First-principles data

oxygen on Re(0001), after 3 L of O2 at 200 K
functional: BEEF-vdW (VASP)
differential O adsorption energy at the final coverage: -2.98 eV
integral adsorption energy per O atom: -3.17 eV

O/Pd(111) (3 L O₂ at 350 K)
functional: BEEF-vdW (VASP)
differential O adsorption energy at the final coverage: -1.22 eV
integral adsorption energy per O atom: -1.24 eV

oxygen on a monolayer of Pd on Pt(111), after 30 L of O2 at 200 K
functional: the mean of r²SCAN and BEEF-vdW
remark: a saddle wasn't confirmed
differential O adsorption energy at the final coverage: -1.26 eV
integral adsorption energy per O atom: -1.25 eV

O/Co(0001) (30 L O₂ at 400 K)
functional: BEEF-vdW (VASP, hop ceiling: 0.1)
differential O adsorption energy at the final coverage: -2.04 eV
integral adsorption energy per O atom: -2.28 eV

oxygen adsorbed on a single atomic layer of ruthenium on rhenium (0001) after a dose of 1.5 langmuir of O₂ at 200 kelvin
functional: the mean of r²SCAN and BEEF-vdW
remark: a saddle wasn't confirmed
differential O adsorption energy at the final coverage: -2.24 eV
integral adsorption energy per O atom: -2.52 eV

oxygen on a monolayer of Pt on Ru(0001), after 1000 L of O2 at 450 K
functional: BEEF-vdW (VASP)
differential O adsorption energy at the final coverage: -0.30 eV
integral adsorption energy per O atom: -0.25 eV

oxygen on Ru(0001) at +2% strain, after 3 L of O2 at 400 K
functional: the mean of r²SCAN and BEEF-vdW
differential O adsorption energy at the final coverage: -2.98 eV
integral adsorption energy per O atom: -2.95 eV

O/W(110) (16.9 L O₂ at 300 K)
functional: r²SCAN (VASP)
differential O adsorption energy at the final coverage: -4.25 eV
integral adsorption energy per O atom: -4.24 eV

oxygen on a monolayer of Rh on Pt(111), after 10 L of O2 at 450 K
functional: the mean of r²SCAN and BEEF-vdW
differential O adsorption energy at the final coverage: -1.99 eV
integral adsorption energy per O atom: -2.26 eV

oxygen adsorbed on a single atomic layer of molybdenum on tungsten (110) after a dose of 300 langmuir of O₂ at 600 kelvin
functional: the mean of r²SCAN and BEEF-vdW
differential O adsorption energy at the final coverage: -3.26 eV
integral adsorption energy per O atom: -3.82 eV

oxygen on V(110), after 1000 L of O2 at 250 K
functional: the mean of r²SCAN and BEEF-vdW
remark: a bulk oxide is more stable
differential O adsorption energy at the final coverage: -2.47 eV
integral adsorption energy per O atom: -4.30 eV

O/Nb(110) (3 L O₂ at 350 K)
functional: the mean of r²SCAN and BEEF-vdW
differential O adsorption energy at the final coverage: -4.75 eV
integral adsorption energy per O atom: -4.79 eV

O/Os(0001) (30 L O₂ at 200 K)
functional: the mean of r²SCAN and BEEF-vdW
differential O adsorption energy at the final coverage: -1.77 eV
integral adsorption energy per O atom: -2.13 eV

oxygen adsorbed on a single atomic layer of platinum on iridium (111) after a dose of 3 langmuir of O₂ at 350 kelvin
functional: BEEF-vdW (VASP)
differential O adsorption energy at the final coverage: -0.55 eV
integral adsorption energy per O atom: -0.47 eV

oxygen on Zr(0001), after 870 L of O2 at 250 K
functional: r²SCAN (VASP)
differential O adsorption energy at the final coverage: -5.04 eV
integral adsorption energy per O atom: -5.86 eV

oxygen adsorbed on a single atomic layer of palladium on gold (111) after a dose of 3 langmuir of O₂ at 350 kelvin
functional: the mean of r²SCAN and BEEF-vdW
differential O adsorption energy at the final coverage: -1.39 eV
integral adsorption energy per O atom: -1.35 eV

oxygen on Ir(111), after 100 L of O2 at 300 K
functional: the mean of r²SCAN and BEEF-vdW
remark: a bulk oxide is more stable
differential O adsorption energy at the final coverage: -0.73 eV
integral adsorption energy per O atom: -1.38 eV

oxygen adsorbed on a single atomic layer of palladium on ruthenium (0001) after a dose of 3 langmuir of O₂ at 350 kelvin
functional: the mean of r²SCAN and BEEF-vdW
differential O adsorption energy at the final coverage: -0.77 eV
integral adsorption energy per O atom: -0.76 eV

O/Rh(111) (30 L O₂ at 200 K)
functional: BEEF-vdW (VASP)
differential O adsorption energy at the final coverage: -1.22 eV
integral adsorption energy per O atom: -1.71 eV

oxygen on Mo(110), after 30 L of O2 at 450 K
functional: r²SCAN (VASP)
differential O adsorption energy at the final coverage: -4.14 eV
integral adsorption energy per O atom: -4.30 eV

oxygen on Ti(0001), after 1000 L of O2 at 250 K
functional: the mean of r²SCAN and BEEF-vdW
remark: a bulk oxide is more stable
differential O adsorption energy at the final coverage: -4.48 eV
integral adsorption energy per O atom: -5.47 eV